Simulation summary

gas-phase dissociation Si(iBu)F2⁺ → SiF2 + iBu⁺ (rearranged) by ωB97M-V//ωB97X-D3(BJ) (remark: not checked against measurements; unsure, as CCSD(T) disagrees) → dissociation energy at 0 K 0.95 eV
pristine RuO₂(110), reaction H2 → H* + H*, 1.18 nm² cell by r2SCAN+rVV10 (remark: r2SCAN+rVV10's magnetism here may be an artefact) → dTS(H–O) of the bond formed in the reaction 1.47 Å, H-H distance at the transition state, for a bond that the reaction breaks 0.91 Å, lower bound on the saddle-point imaginary frequency 953 cm-1, zero-point energy correction to the transition-state energy relative to the separated reactants 0.11 eV
3C-SiC (F-43m), Zn on Si's site, in its lowest form at each charge by r2SCAN meta-GGA (remark: not checked against measurements) → minimum principal component of the elastic dipole tensor for q = 0 (positive = expansive) 4.2 eV, intermediate eigenvalue of the elastic dipole tensor in charge state 0 (positive for lattice expansion) 4.5 eV, P1 in the 0 charge state (elastic dipole principal values ordered P1 ≥ P2 ≥ P3, positive for dilatation of the crystal) 11.4 eV
clean Ir(111), N atom (bonded to 2 H, and to 2 Ir of the surface) of intact adsorbed NH2, coverage 0.98 per nm² by PBEsol ΔSCF on r2SCAN+rVV10 geometries → N 1s binding energy (referenced to the Fermi level, calibrated to one measured line) 398.56 eV
first transition state in the aqueous cleavage of the Si-C bond of Si(OH)3-C≡CH (a cluster model of a low-k film, as made or after a plasma) by HF, 3 further explicit waters, etchant at 1 mol/L, associative path; at this point: Si-F forms and 2 H transfers by B3LYP-D4/C-PCM → internuclear distance of the scissile Si–C bond to the leaving group 1.839 Å, imaginary frequency (absolute value) 153 cm-1, length of the forming Si–F bond 2.094 Å, angle between the forming bond and the leaving-group bond 83 °
Co(EtCp)2 adsorbed on Al/Co-terminated CoAl(110) by detailed balance with unit sticking on optB88-vdW//rev-vdW-DF2 (remark: the same calculation in rev-vdW-DF2 missed its lab check on binding energies) → log10(k_des/s⁻¹) at 200 °C 2.2, log10(k_des/s⁻¹) at 300 °C 5.2, log10(k_des/s⁻¹) at 400 °C 7.3
amorphous In-Zn oxide (In:Zn = 1:2), Zn atom (bonded to 4 O; 3.93 Å from the defect) at interstitial H (charge +1; as a hydroxyl; nearest metals Zn at 2.4 Å, Zn at 2.6 Å, Zn at 2.6 Å, In at 2.7 Å and In at 2.8 Å) by r2SCAN meta-GGA (remark: not checked against measurements; a learned potential made the glass; without the cell's charged background, about 0.2 eV higher per unit of positive charge; with the core hole its sign may differ) → initial-state ΔBE(Zn 1s) vs. the Zn mean in the defect-free film 0.11 eV, ΔEB(Zn 1s, initial state) with respect to the same site in the defect-free cell 0.12 eV
gas-phase reaction TeH(OtBu) → TeH + OtBu by ωB97M(2)//PBE0-D3(BJ) (remark: not checked against measurements; spin-orbit coupling is treated only roughly) → BDE at 298 K 213.2 kJ/mol
cubic gallium arsenide, tungsten at an interstitial site (Wᵢ) by HSE06 hybrid DFT (remark: a lower state may be missing; spin-orbit coupling matters here, and is left out; less sure for a partly filled d or f shell; this method missed its lab check) → double donor level (+2/+1) above Ev 0.46 eV, double donor level (+2/+1) below Ec 0.90 eV, donor level (+1/0) above Ev 0.91 eV, donor level (+1/0) below Ec 0.45 eV
diamond (Fd-3m structure) in which boron substitutes for 1.56% of the carbon atoms (2.8×10²¹ impurities per cubic centimeter), periodic array of neutral dopants, at the undoped r2SCAN lattice, no spin-orbit coupling by HSE06 on r2SCAN geometries (remark: this method missed its lab check) → calculated doping-induced band gap change between the host-like band edges -0.209 eV
one K atom on a free-standing 1H-TaS₂ sheet with an O impurity on one S site of the upper surface, where it lands from above by rev-vdW-DF2 → Bader charge on the K atom 0.90 e, Hirshfeld magnetic moment of K 0.00 μB, net spin magnetization 0 μB, minimum K–O distance 2.54 Å, minimum K–S distance 3.28 Å, minimum K–Ta distance 3.86 Å
H-capped Si(110) with H bonded 1:1 to the top-layer Si atoms, surface Si atom (bonded to 3 Si, and to Si of the adsorbate; 0.2 Å above the adsorbate-free surface's top heavy atom) beside the adsorbed product of the step Si-H* + SiMe3(NMe2) → Si-SiMe3* + HNMe2, coverage 0.80 per nm² by HSE06 ΔSCF on r2SCAN+rVV10 geometries (remark: its lab check passed, but had no case like this; the product may have lower forms) → Si 2p3/2 core-level binding energy (CLBE, from the surface's pre-adsorption vacuum level, aligned to one measured peak) 103.97 eV, EB(Si 2p3/2) − EB(substrate Si 2p3/2) 0.01 eV
gas-phase ion-pair formation e⁻ + GaMe3(C2H4) → GaMe3⁻ + C2H4⁺ + e⁻ by r2SCAN-D4//ωB97X-D3(BJ) (remark: not checked against measurements) → thermodynamic threshold energy at 0 K 10.46 eV
wurtzite GaN (P63mc), Sn on Ga's site next to interstitial N, charge 0, atom: Sn with 5 N at 2.05 to 2.08 Å, part of the defect by r2SCAN meta-GGA → QTAIM atomic charge of Sn in the ground state 2.12 e
gaseous TiH2 by ωB97M-V//PBE0-D3(BJ) → triplet → BS singlet spin-state energy ΔE 35.0 kJ/mol
gas-phase ion-pair formation e⁻ + Ru(allyl)I(CO)3 → RuI(CO)3⁻ + allyl⁺ + e⁻ by PBE0-D3(BJ)//ωB97X-D3(BJ) (remark: not checked against measurements) → thermodynamic threshold energy at 0 K 7.80 eV
zinc-blende SiGe (F-43m), interstitial Cr, an ordered alloy, in the lowest form on its migration path by HSE06 hybrid DFT (remark: a rival form or path lies close; not checked against measurements) → relaxation volume in charge state +1 with the Fermi level at the valence band maximum 11.5 Å3, relaxation volume (charge state +1, electron reservoir at the CBM) 8.6 Å3
clean Mo(110), surface Mo atom (bonded to 10 Mo, and to Ti and Cl of the adsorbate; level with the adsorbate-free surface's top heavy atom; one of 3 alike) beside the adsorbed product of the step TiCl4 → TiCl3* + Cl*, coverage 0.89 per nm² by r2SCAN on r2SCAN+rVV10 geometries (remark: the product may have lower forms) → Q_Bader of Mo (ground state) -0.04 e, final-state Bader charge of Mo, including the core-hole charge -0.49 e, difference between the highest and lowest initial-state Mo 3d5/2 shifts of like atoms 0.34 eV
α-AlF₃(011̄2) + 1 AlF₃, ligand transfer F* + HBr → Br* + HF, which hands Br to the added Al atom (originally bonded to 5 F), 1.92 nm² cell by RPBE//r2SCAN+rVV10 (remark: r2SCAN+rVV10 missed its lab check on barriers; the barrier may be largely the molecule's release from another site) → activation energy from the adsorbed state 1.13 eV, saddle-point energy relative to the separated reactants 0.88 eV, reverse barrier from the adsorbed products 0.56 eV
Si-O cleavage by aqueous HF/HCl in a SiF₃-OSiH₃ cluster representing SiO₂, 3 further explicit waters, etchant at 1 mol/L, its parts already together, associative path by ωB97M-V/C-PCM//B3LYP-D4 (remark: this method missed its lab check; in ωB97M-V/SMD it lies below a neighboring minimum, so is no barrier from that side) → free energy of the hydrogen-transfer transition state TS2 with respect to the isolated reactants at 25 °C 40.7 kJ/mol, free energy of the Si–O bond-forming transition state TS3 relative to the isolated reactants at 25 °C 37.0 kJ/mol
single Cu adatom on Cu(111) with a 3:1 Cu:Ir mixed surface layer by transition-state theory on RPBE with r2SCAN+rVV10's prefactor (remark: not checked against measurements; the added element's arrangement is assumed) → hopping rate per path in the easiest direction at 25 °C 6.7e+06 s⁻¹, hopping rate per path in the easiest direction at 100 °C 8.8e+07 s⁻¹, hopping rate per path in the easiest direction at 250 °C 1.7e+09 s⁻¹, hopping rate per path in the easiest direction at 400 °C 8.6e+09 s⁻¹
wurtzite AlN containing 29.2 at.% scandium relative to total cations, stress-free, one quasi-random Al34Sc14N48 cell, single domain by DFT-LDA → stress-form piezoelectric constant (e33) 2.59 C/m², stress-form piezoelectric constant (e31) -0.80 C/m², stress-form piezoelectric constant (e15) -0.28 C/m², thin-film piezoelectric stress constant e31,f (clamped) -2.48 C/m²
gaseous Al(NEtMe)3 by PBE0-D3(BJ) → R(Al-N), central atom-ligand 1.780 Å, q(Al) of the central atom, IAO 1.17 e, q_Bader(Al), central atom 2.43 e
the gas-phase reaction BCl2 → BCl + Cl by PBE0-D3(BJ) → B-Cl bond distance to the departing ligand in the reactant complex 1.719 Å, cumulative Wiberg-Mayer bond order of the leaving ligand to the remaining fragment 1.35, inverse compliance constant of the breaking bond 373 N/m, total Bader charge of the departing ligand in the reactant complex -0.71 e, non-ZPE-corrected dissociation energy to fragments in their unrelaxed geometries 375 kJ/mol
B19 WIr (Pmma), r2SCAN structure, axes b < a < c by DFT (PBEsol) → ballistic-limit conductance per cross-sectional area, current crossing the (001) plane 0.797 ×10¹⁵ S/m², ballistic-limit conductance per cross-sectional area, current crossing the (100) plane 1.02 ×10¹⁵ S/m², ballistic-limit conductance per cross-sectional area, current crossing the (010) plane 1.01 ×10¹⁵ S/m², ballistic-limit conductance per cross-sectional area, current crossing the (110) plane 1.06 ×10¹⁵ S/m², ballistic-limit conductance per cross-sectional area, current crossing the (101) plane 0.964 ×10¹⁵ S/m², ballistic-limit conductance per cross-sectional area, current crossing the (011) plane 0.996 ×10¹⁵ S/m²
O-vacancy complex with 2 N in place of 2 neighboring O, near the interface between amorphous Al₂O₃ and the amorphous InGaZnO₄ beneath it, 6.4 Å into the amorphous InGaZnO4 from interface 1 by TASK (remark: one site in one model; a metastable level in HSE06; includes a wider rearrangement of the stack; an unsure charge correction; the same calculation in HSE06 missed its lab check) → trap energy ET − EV for the +3/+2 transition, with respect to the a-InGaZnO₄ valence band 1.20 eV
freestanding HfO₂ membrane with (100) faces and 6 cation layers, derived from the monoclinic P21/c polymorph, with 4 H2O taken up on each face per 27 Å² cell by LDA on r2SCAN+rVV10 geometries (remark: the same calculation in r2SCAN+rVV10 missed its lab check) → surface energy σ (mean of both faces, relative to the crystal and free H2O at 0 K) -1.7 J/m^2, [E(slab + n H₂O) − E(bare slab) − n E(H₂O)]/n -1.587 eV
reaction Rh(CH2CHCH2)(CO)2(g) + 5/2 chd(g) → Rh(s) + 5/2 C6H6(g) + CH3CHCH2(g) + 2 CO(g) + 2 H2(g), chd: 1,3-cyclohexadiene by RPBE//rev-vdW-DF2 (remark: this method missed its lab check, putting depositions too far uphill) → reaction energy without zero-point or thermal corrections 0.10 eV, reaction Gibbs energy at 200 °C with all gaseous species at partial pressures of 1 bar -2.80 eV, reaction Gibbs energy at 300 °C with all gaseous species at partial pressures of 1 bar -3.30 eV, reaction Gibbs energy at 400 °C with all gaseous species at partial pressures of 1 bar -3.81 eV
Ag in place of one Ni atom 3.8 Å below the Si-terminated NiSi2(111) surface by rev-vdW-DF2 (remark: metastable, as a structure with a displaced host atom lies lower) → Ag z-coordinate relative to the top atoms of the clean slab (positive towards vacuum) -3.69 Å, Ag off-centering distance 0.12 Å, nearest-neighbor Ag–Si distance 2.50 Å, Ag Bader charge -0.85 e, maximum host-atom displacement 0.31 Å
glassy InGaZnO₄, O atom (bonded to 1 Ga and 2 Zn; 3.22 Å from the defect) at interstitial H (charge +1; as a hydroxyl; nearest metals Zn at 2.4 Å, Ga at 2.5 Å, In at 2.8 Å, In at 2.9 Å and Zn at 2.9 Å) by r2SCAN meta-GGA (remark: not checked against measurements; a learned potential made the glass; includes a lasting rearrangement of the glass; without the cell's charged background, about 0.2 eV higher per unit of positive charge; with the core hole its sign may differ) → initial-state ΔBE(O 1s) vs. the O mean in the defect-free film -0.19 eV, ΔEB(O 1s, initial state) with respect to the same site in the defect-free cell 0.02 eV
pristine TiN(100) surface, reaction SiMe2(NMe2)2 → SiMe2(NMe2)* + NMe2* (dissociative adsorption), 1.16 nm² cell by r2SCAN+rVV10 (remark: its electronic state is in doubt) → zero-point energy correction to the adsorption energy before reaction -0.01 eV
amorphous In-Ga oxide (In:Ga = 1:2), O atom (bonded to 3 Ga; 2.64 Å from the defect) at interstitial H (charge +1; as a hydroxyl; nearest metals Ga at 2.3 Å, In at 2.5 Å, In at 2.5 Å, Ga at 2.7 Å and Ga at 2.9 Å) by r2SCAN meta-GGA (remark: not checked against measurements; a learned potential made the glass; without the cell's charged background, about 0.2 eV higher per unit of positive charge; with the core hole its sign may differ) → initial-state ΔBE(O 1s) vs. the O mean in the defect-free film 0.36 eV, ΔEB(O 1s, initial state) with respect to the same site in the defect-free cell 0.13 eV